Simulation summary

According to HISS, In$_{3}$GaTe$_{4}$ in No. 166 has a calculated bandgap energy of 0.0 eV. According to DFT-HSE06, the (100) LaNb$_{2}$Al$_{4}$ surface in No. 139 (film thickness 7.0 Å) has a calculated bandgap energy of 0.0 eV.